{"compound": "tetragonal Zn2Rh3Mo", "space_group": "#123", "method": "r²SCAN", "orbital-resolved DOS at E_F for Mo 4d (eV⁻¹ per Mo atom)": 0.95, "orbital-resolved DOS at E_F for Rh 4d (eV⁻¹ per Rh atom)": 0.64, "orbital-resolved DOS at E_F for Zn 3d (eV⁻¹ per Zn atom)": 0.021}
{"compound": "rhombohedral Ga4Ir2NiCa", "space_group": "#166", "method": "r²SCAN", "orbital-resolved DOS at E_F for Ca 3d (eV⁻¹ per Ca atom)": 0.45, "orbital-resolved DOS at E_F for Ni 3d (eV⁻¹ per Ni atom)": 0.65, "orbital-resolved DOS at E_F for Ir 5d (eV⁻¹ per Ir atom)": 0.63, "orbital-resolved DOS at E_F for Ga 4s (eV⁻¹ per Ga atom)": 0.059, "orbital-resolved DOS at E_F for Ga 4p (eV⁻¹ per Ga atom)": 0.30}